orthorhombic ZrSrO3 in Pnma, hydrogen in an interstitial position (H_i)
functional: DD-RSH-CAM
trap level E_t − E_v (1+/1−): 5.09 eV
trap depth E_c − E_t (1+/1−): 1.50 eV

YScAg2Sn2 intermetallic in P3m1, (10-12) surface plane, Sn termination above YScAg and, on the other side, Ag termination above Sn
functional: r2SCAN meta-GGA
mean E_surf: 1.10 J/m^2
directionally averaged mean tensile surface stress f: 1.1 N/m

indium gallium telluride (InGa2Te3) in C2/m, missing gallium atom (VGa), site 4i at 0.24 0 0.29
functional: r2SCAN+rVV10 with HSE06 band edges
remark: further charges may be stable
0–0 transition energy for hole capture starting from charge state -2: 1.42 eV
Franck–Condon shift for hole capture at charge -2: 0.39 eV
mean phonon energy ħω for hole capture at q = -2: 9 meV
lower bound on the electron–phonon coupling strength (Huang–Rhys S) for hole capture at defect charge -2: 43.9
classical barrier for nonradiative hole capture in charge state -2: 0.68 eV
peak emission energy E_em for hole capture at charge -2 (if radiative): 1.03 eV

vanadium silicide (V6Si5) in Ibam, (010) surface plane, Si termination above VSi
functional: r2SCAN meta-GGA
workfunction: 4.8 eV